Computed values

## hcp Ru (20$\bar{2}$1)[1$\bar{2}$10] symmetric tilt grain boundary containing P, 0.72 nm² per solute atom
r2SCAN results
remark: not checked against measurements; the host has moments that may be an artifact
free-surface segregation energy from a substitutional site in bulk Ru (negative if bound) (solute at its most stable site on either fracture surface): -3.21 eV